Calculated properties

Crystal & Case & Functional & Remark & Result \\
\hline
Ru (0001), bare & reaction Cu(hfac)2 → Cu(hfac)* + hfac* (Cu(hfac)2 = bis(hexafluoroacetylacetonato)copper) at a full inhibitor layer of aniline (bound by aniline → C6H6N* + ½ H2; 1.9 per nm²), 1.57 nm² cell, gas at 10 Pa & transition-state theory on r²SCAN+rVV10 & not checked against measurements; from a constrained structure, not a true saddle; with estimated vibrations & log10 of the back-reaction rate constant in s⁻¹ at 250 °C 6.6; log10 of the fraction of impinging molecules that react at 250 °C 0.0 \\
W (110), bare & Mo(CO)6 adsorbed on a full inhibitor layer of trimethoxy(phenyl)silane (bound by SiPh(OMe)3 → SiC9H13O3* + ½ H2; 1.3 per nm²), 1.48 nm² cell & r²SCAN+rVV10 & not checked against measurements & ΔE$_{ads}$ for the molecularly adsorbed state (negative = stable) -0.81 eV \\
Cu (111), bare & reaction [C8H17S]* + RuO4 → [C8H17S]ORuO3* at a full inhibitor layer of 1-octanethiol (bound by OctSH → C8H17S* + ½ H2; 6.1 per nm²), 1.48 nm² cell & optB88-vdW//r²SCAN+rVV10 & not checked against measurements & reaction energy before product desorption, relative to the separated reactants -0.40 eV \\
amorphous MoO3 with 4.1 OH per nm² (a model of molybdenum's native oxide) & reaction O-H* + HfCl4 → O-HfCl3* + HCl at a full inhibitor layer of bis(dimethylamino)dimethylsilane (bound by SiMe2(NMe2)2 + H* → SiC4H12N* + C2H7N; 2.0 per nm²), 1.46 nm² cell, gas at 10 Pa & transition-state theory on rev-vdW-DF2//r²SCAN+rVV10 & not checked against measurements; from a constrained structure, not a true saddle; one patch of a glass that a learned potential made; the products lie above the transition state; the top may be a constrained point on the way into the layer; with estimated vibrations & Arrhenius activation energy of the surface reaction starting from the adsorbed state at 250 °C 0.28 eV; log10 of the forward rate constant from the adsorbed state (s⁻¹) at 250 °C 10.4; log10 of the fraction of impinging molecules that react at 250 °C -0.8 \\
hydroxylated rutile SnO$_{2}$(110), with 4.7 terminal OH and 4.7 bridging OH per nm² & reaction O-H* + MoO2Cl2 → O-MoO2Cl* + HCl at a full inhibitor layer of (dimethylamino)trimethylsilane (bound by SiMe3(NMe2) + H* → SiC3H9* + C2H7N; 2.3 per nm²), less one molecule per cell,, 1.29 nm² cell, gas at 10 Pa & transition-state theory on optB88-vdW//r²SCAN+rVV10 & not checked against measurements; sensitive to the slab's thickness; with estimated vibrations & Arrhenius activation energy of the surface reaction starting from the adsorbed state at 400 °C 0.68 eV; log10 of the forward rate constant from the adsorbed state (s⁻¹) at 400 °C 8.2; log10 of the back-reaction rate constant in s⁻¹ at 400 °C 10.0; log10 of the fraction of impinging molecules that react at 400 °C -3.2 \\
native oxide of Co metal (wurtzite CoO(0001) model, 5.7 bridging OH groups per nm²) & MoCl5 adsorbed on a full inhibitor layer of 3-hexyne (bound by hexyne + H* → C6H11*; 2.8 per nm²), 1.40 nm² cell & rev-vdW-DF2//r²SCAN+rVV10 & not checked against measurements; the adsorbed precursor is ionized, so this holds only at about one per cell; this method nearly closes the oxide's gap & ΔE$_{ads}$ for the molecularly adsorbed state (negative = stable) -1.04 eV \\
Ir (111), bare & reaction RuCp2 → C10H9Ru* + H* (by C-H scission; RuCp2 = bis(cyclopentadienyl)ruthenium), 1.02 nm² cell, gas at 10 Pa & transition-state theory on rev-vdW-DF2//r²SCAN+rVV10 & this method missed its lab check on sticking probabilities; a higher saddle may lie on the way; crowded by its periodic images; the adsorbed molecule has a nearly broken bond & Arrhenius activation energy of the surface reaction starting from the adsorbed state at 250 °C 1.19 eV; log10 of the forward rate constant from the adsorbed state (s⁻¹) at 250 °C 1.7 \\
non-crystalline Al$_{2}$O$_{3}$ with 7.2 surface OH groups per square nanometer & (cyclopentadienyl)indium adsorbed on a full inhibitor layer of aniline (bound by aniline + OH* → C6H6N* + H2O; 4.5 per nm²), 1.11 nm² cell, gas at 10 Pa & transition-state theory on r²SCAN+rVV10 & not checked against measurements; one patch of a glass that a learned potential made; the slab has a lower form; with estimated vibrations & log10 of the fractional coverage of physisorbed or chemisorbed intact molecules in equilibrium with the gas at 250 °C, not counting reactions -9.6 \\
bare NiAl(110) & methoxo(methyl)bis(methylcyclopentadienyl)hafnium adsorbed, 0.92 nm² cell & r²SCAN+rVV10 & - & change in the cell's dipole moment on adsorption (positive if its positive end points outward) 0.77 e Å; Φ(with adsorbate) − Φ(without adsorbate) -1.52 eV; zero-point energy (ZPE) contribution to the adsorption energy 0.03 eV; ΔS$_{ads}$ (harmonic, 250 °C, 1 bar) -231 J/(mol K) \\
Pt (111), bare & reaction HfCl4 → HfCl3* + Cl* at a full inhibitor layer of butylphosphonic acid (bound by BuPO3H2 → PC4H10O3* + ½ H2; 4.8 per nm²), 1.67 nm² cell & rev-vdW-DF2//r²SCAN+rVV10 & not checked against measurements; from a constrained structure, not a true saddle; the inhibitors move aside, over an unknown barrier & ΔE‡ relative to the separated reactants 1.72 eV; energy barrier with respect to the adsorbed state 2.44 eV; E$_{TS}$(inhibited) − E$_{TS}$(uninhibited), each at its best site 2.92 eV \\
bare TiN(100) & reaction NiCp2 → Ni(C5H5)* + C5H5* (NiCp2 = bis(cyclopentadienyl)nickel), 1.16 nm² cell, gas at 10 Pa & transition-state theory on optB88-vdW//r²SCAN+rVV10 & r2SCAN+rVV10 missed its lab check on sticking probabilities; from a constrained structure, not a true saddle; the adsorbed molecule has a nearly broken bond; with estimated vibrations & log10 of the net rate per site in s⁻¹ at 150 °C, ignoring competing reactions 4.3; log10 of the net rate per site in s⁻¹ at 250 °C, ignoring competing reactions 4.2; log10 of the net rate per site in s⁻¹ at 350 °C, ignoring competing reactions 4.2; log10 of the net rate per site in s⁻¹ at 450 °C, ignoring competing reactions 4.2 \\
Si(100)-(2×1), with one H on each dimer atom, carrying the product of MoOCl4 → MoOCl3* + Cl* (opening one of the surface's Si-Si bonds) & reaction MoCl3(μ-O)* + H2 → MoHCl2(μ-O)* + HCl, 1.18 nm² cell, gas at 10 Pa & transition-state theory on optB88-vdW//r²SCAN+rVV10 & not checked against measurements; other bonds change too; the precursor's own reaction is doubtful & E$_{A}$ (Arrhenius) for volatile product desorption at 250 °C 0.29 eV; common logarithm of k$_{des}$ in s⁻¹ for the volatile product at 250 °C 11.8 \\
model ruthenium native oxide, disordered RuO$_{2}$ on Ru(0001), OH density 3.8 per nm² & reaction MoCl5 → MoCl4* + Cl* at a full inhibitor layer of 3-hexyne (bound by hexyne → C6H10*; 0.6 per nm²), 1.57 nm² cell & optB88-vdW//r²SCAN+rVV10 & not checked against measurements; from a constrained structure, not a true saddle; its electronic state is in doubt; one patch of a glass that a learned potential made & ΔE‡ relative to the separated reactants -1.87 eV; energy barrier with respect to the adsorbed state 0.08 eV; E$_{TS}$(inhibited) − E$_{TS}$(uninhibited), each at its best site 0.12 eV \\
hydroxylated hexagonal La$_{2}$O$_{3}$(0001) (10.0 OH/nm²) & reaction O-H* + Ru(EtCp)2 → O-Ru(EtCp)* + EtCpH (Ru(EtCp)2 = bis(ethylcyclopentadienyl)ruthenium) at a full inhibitor layer of butanethiol (bound by BuSH + OH* → C4H9S* + H2O; 5.8 per nm²), 1.20 nm² cell & r²SCAN+rVV10 & not checked against measurements; from a constrained structure, not a true saddle; the slab has a lower form; the surface has many forms, and lower ones may exist & ΔE‡ relative to the separated reactants 12.04 eV; E$_{TS}$(inhibited) − E$_{TS}$(uninhibited), each at its best site 10.75 eV \\
non-crystalline SiO$_{2}$ with 4.1 surface OH groups per square nanometer & reaction [C8H17O3P]H* + Hf(NMe2)4 → [C8H17O3P]Hf(NMe2)3* + HNMe2 (Hf(NMe2)4 = tetrakis(dimethylamido)hafnium) at a full inhibitor layer of octylphosphonic acid (bound by OctPO3H2 + OH* → PC8H18O3* + H2O; 4.1 per nm²), 1.45 nm² cell & rev-vdW-DF2//r²SCAN+rVV10 & not checked against measurements; a product has no bond to the surface, and might desorb; one patch of a glass that a learned potential made; other bonds change too; the slab has a lower form & ΔE$_{rxn}$ (separated reactants → separated products) -0.55 eV \\
amorphous HfO2 with 6.7 OH per nm² & full inhibitor layer of FC6H4NH2 (bound by FC6H4NH2 + OH* → C6H5NF* + H2O), 1.19 nm² cell, 3.3 molecules per nm² & r²SCAN+rVV10 & one patch of a glass that a learned potential made; some protons have moved & fractional coverage based on van der Waals radii 0.91; largest opening diameter 1.5 Å; average height of each molecule's highest atom above the surface 3.7 Å \\
Rh (111), bare & reaction Ru(EtCp)2 → Ru(EtCp)* + EtCp* (Ru(EtCp)2 = bis(ethylcyclopentadienyl)ruthenium), 0.99 nm² cell & r²SCAN+rVV10 & crowded by its periodic images; r2SCAN+rVV10's magnetism here may be an artefact & Ru-C interatomic distance at the TS geometry (min. of 5 bonds broken in the reaction) 2.38 Å; longest ruthenium–carbon distance in the transition state among the 5 such bonds broken in the reaction 4.64 Å; minimum possible magnitude of the transition state's imaginary frequency 118 cm-1; ZPE correction to the transition-state energy, relative to the separated reactants -0.15 eV \\
clean Ru(0001) slab versus a β-Si$_{3}$N$_{4}$(0001) slab with mixed termination (6.0 OH + 6.0 NH per nm²) & initial uptake of tris(acetylacetonato)ruthenium with no inhibitor, precursor at 10 Pa & transition-state theory on r²SCAN+rVV10 (no better than guessing on published processes) & this method missed its lab check on sticking probabilities; first steps on ideal surfaces, not a film's selectivity; the slab has a lower form; this approach missed its lab check on selectivity; uptake on Ru(0001) may be too high; uptake on hydroxylated Si3N4 may be too high & log10 of the uptake rate ratio, Ru(0001) versus hydroxyl-terminated Si$_{3}$N$_{4}$, 150 °C 9.7; log10 of the uptake rate ratio, Ru(0001) versus hydroxyl-terminated Si$_{3}$N$_{4}$, 250 °C 9.4; log10 of the uptake rate ratio, Ru(0001) versus hydroxyl-terminated Si$_{3}$N$_{4}$, 350 °C 9.1 \\
Co (0001), bare & reaction Ru(PhEt)(Et-chd) → Ru(Et-chd)* + PhEt* (Ru(PhEt)(Et-chd) = (1-ethyl-1,4-cyclohexadiene)(ethylbenzene)ruthenium), 1.47 nm² cell & rev-vdW-DF2//r²SCAN+rVV10 & r2SCAN+rVV10 missed its lab check on barriers; from a constrained structure, not a true saddle; the adsorbed molecule has a nearly broken bond & energy barrier with respect to the adsorbed state 0.29 eV \\
Mo (110), bare & reaction MoF6 → MoF6* (between the inhibitors) at a full inhibitor layer of trimethoxy(propyl)silane (bound by Si(nPr)(OMe)3 → SiC5H13O2* + CH2O* + ½ H2; 2.0 per nm²), 1.54 nm² cell & optB88-vdW//r²SCAN+rVV10 & not checked against measurements; the top may be a constrained point on the way into the layer & ΔE‡ relative to the separated reactants -1.73 eV \\
bare TiC(100) & reaction Mo(CO)6 → Mo(CO)5* + CO*, 1.21 nm² cell, gas at 10 Pa & transition-state theory on rev-vdW-DF2//r²SCAN+rVV10 & this method missed its lab check on sticking probabilities; the saddle may be that of another motion & Arrhenius activation energy of the surface reaction starting from the adsorbed state at 250 °C 0.73 eV; log10 of the forward rate constant from the adsorbed state (s⁻¹) at 250 °C 7.0; log10 of the back-reaction rate constant in s⁻¹ at 250 °C 6.3; log10 of the forward rate per site in s⁻¹ at 250 °C, ignoring the reverse reaction 1.7 \\
pair of bare Pt(111) and, as its reference, amorphous SiO$_{2}$ with 4.1 OH/nm² & initial uptake of (2,4-dimethylpentadienyl)(ethylcyclopentadienyl)ruthenium with no inhibitor, precursor at 10 Pa & transition-state theory on r²SCAN+rVV10 (no better than guessing on published processes) & this method missed its lab check on sticking probabilities; first steps on ideal surfaces, not a film's selectivity; one patch of a glass that a learned potential made; the slab has a lower form; this approach missed its lab check on selectivity; uptake on Pt(111) may be too high; uptake on SiO2 is rough & log10 of the uptake rate ratio of Pt(111) to SiO$_{2}$ at 250 °C 7.1; log10 of the uptake rate ratio of Pt(111) to SiO$_{2}$ at 350 °C 5.8 \\
Si$_{0.5}$Ge$_{0.5}$(100) terminated with OH on the Si atom and H on the Ge atom of every dimer, on alternate sides of the row & reaction Ge-H* + MoOCl4 → Ge-(MoOCl4·H)*, 1.22 nm² cell & r²SCAN+rVV10 & this method missed its lab check on barriers; one random arrangement of the alloy & ΔE‡ relative to the separated reactants -0.48 eV \\
Ta (110), bare & reaction Ru(tmm)(CO)3 → C7H5O3Ru* + H* (by C-H scission; Ru(tmm)(CO)3 = tricarbonyl(trimethylenemethane)ruthenium), 1.23 nm² cell & optB88-vdW//r²SCAN+rVV10 & r2SCAN+rVV10 missed its lab check on barriers & ΔE‡ relative to the separated reactants -6.08 eV \\
non-crystalline InGaZnO$_{4}$ with 6.9 surface OH groups per square nanometer & reaction Ru(tmm)(CO)3 → Ru(tmm)(CO)2* + CO (Ru(tmm)(CO)3 = tricarbonyl(trimethylenemethane)ruthenium) at a full inhibitor layer of aniline (bound by aniline + OH* → C6H6N* + H2O; 4.3 per nm²), 1.16 nm² cell & optB88-vdW//r²SCAN+rVV10 & not checked against measurements; from a constrained structure, not a true saddle; one patch of a glass that a learned potential made; the slab has a lower form & ΔE‡ relative to the separated reactants 3.70 eV; energy barrier with respect to the adsorbed state 4.43 eV; E$_{TS}$(inhibited) − E$_{TS}$(uninhibited), each at its best site 3.13 eV \\
amorphous WO3 with 4.1 OH per nm² (a model of tungsten's native oxide) & reaction O-H* + Ru(EtCp)(dmpd) → O-Ru(EtCp)* + Hdmpd (Ru(EtCp)(dmpd) = (2,4-dimethylpentadienyl)(ethylcyclopentadienyl)ruthenium), 1.46 nm² cell, gas at 10 Pa & transition-state theory on HSE06-D3(BJ)//r²SCAN+rVV10 & r2SCAN+rVV10 missed its lab check on sticking probabilities; a lower path may exist; one patch of a glass that a learned potential made; the saddle may be that of another motion & log10 of the net rate per site in s⁻¹ at 150 °C, ignoring competing reactions 4.1; log10 of the net rate per site in s⁻¹ at 250 °C, ignoring competing reactions 4.1; log10 of the net rate per site in s⁻¹ at 350 °C, ignoring competing reactions 4.0; log10 of the net rate per site in s⁻¹ at 450 °C, ignoring competing reactions 3.8 \\
clean CoSi$_{2}$(111) surface with Si-Co-Si trilayer termination & MoCl5 adsorbed on a full inhibitor layer of butanethiol (bound by BuSH → C4H9S* + H*; 3.6 per nm²), 1.10 nm² cell & optB88-vdW//r²SCAN+rVV10 & not checked against measurements; the adsorbed precursor is ionized, so this holds only at about one per cell & ΔE$_{ads}$ for the molecularly adsorbed state (negative = stable) -1.83 eV \\